RbBr3 (Cmcm) by r2SCAN+rVV10 -> ΔHf -1.03 eV atom⁻¹ [measured: RbBr3 (Pnma): formation enthalpy -100 kcal/mol (298 K)]